DFT results

Compound & Space group & System & Functional & Remark & Highest zone-center phonon [cm-1] \\
\hline
NbNiSi & F$\bar{4}$3m & under 4.5 GPa & DFT (LDA) & without LO-TO splitting & 327 \\